Computed values

crystal, system, functional, result
solid Hf2(C8H14NO2)2(OiPr)6 (C8H14NO2 has SMILES COCCN=C(C)C=C(C)[O-]), "molecular solid, space group P-1, 1 formula unit in the primitive cell, assumed isostructural with the zirconium analog", rev-vdW-DF2, mean bond length ⟨d(Hf–O)⟩ 2.072 Å; mean bond length ⟨d(Hf–N)⟩ 2.306 Å; mean Hf–Hf distance across the bridging ligands 3.557 Å; shortest intermolecular C···H distance 2.69 Å; smallest intermolecular H–H separation 2.22 Å; shortest intermolecular O···H distance 2.61 Å
solid Hf(C11H19O4)2(NMe2)2 (C11H19O4 has SMILES CC(C)(C)OC(=O)C=C([O-])OC(C)(C)C), "molecular crystal, space group P-1, 4 formula units per primitive cell, hypothetical packing copied from the Ti analogue", rev-vdW-DF2, mean bond length ⟨d(Hf–O)⟩ 2.144 Å; mean bond length ⟨d(Hf–N)⟩ 2.062 Å; shortest intermolecular O···H distance 2.39 Å; smallest intermolecular H–H separation 2.20 Å; shortest intermolecular C···H distance 2.82 Å